First-principles data

| Crystal | Space group | Theory | r2SCAN-calculated ε_inf |
|---|---|---|---|
| AlBaO6SrTa | F-43m, no. 216 | r2SCAN meta-GGA | 4.17 |